DFT results

compound  case  theory  remark  result
reaction Ni(tmeda)Cl2* → Ni(CH3N(CH3)CH2CHN(CH3)CH3)Cl2* + H* on Al/Ni-terminated NiAl(110) precovered with 12.2 Al per nm²  1.64 nm² cell, tmeda: tetramethylethylenediamine  r2SCAN+rVV10//rev-vdW-DF2  the same calculation in rev-vdW-DF2 missed its lab check on clean surfaces' barriers; an adsorbed state may be short-lived; it may split as it lands; the surface itself rearranges; only an estimate, as no saddle converged; may be bound too weakly, as this method favours another spin  reaction barrier measured from the adsorbed reactant 1.36 eV
reaction tmm* → CH2C(CH)CH2* + H* on Ru(10-11)  tmm: trimethylenemethane  optB88-vdW//rev-vdW-DF2  the same calculation in rev-vdW-DF2 missed its lab check  reaction barrier measured from the adsorbed reactant 0.53 eV
the reaction cyclo[CH(SiH3)CHCHCHCH]* → (Cp)* + SiH3* on Si-terminated tetragonal MoSi2(112)  -  r2SCAN+rVV10//rev-vdW-DF2  the same calculation in rev-vdW-DF2 missed its lab check; a much lower path may exist  reaction barrier measured from the adsorbed reactant 1.55 eV; apparent activation barrier, referenced to the gas-phase reactant -0.25 eV
Ti(CH$_{3}$)$_{2}$Cl$_{2}$* decomposition to Ti(CH$_{3}$)Cl$_{2}$* + CH$_{3}$* on an Al-terminated γ-TiAl(110) slab  -  optB88-vdW//rev-vdW-DF2  the same calculation in rev-vdW-DF2 missed its lab check  reaction barrier measured from the adsorbed reactant 0.74 eV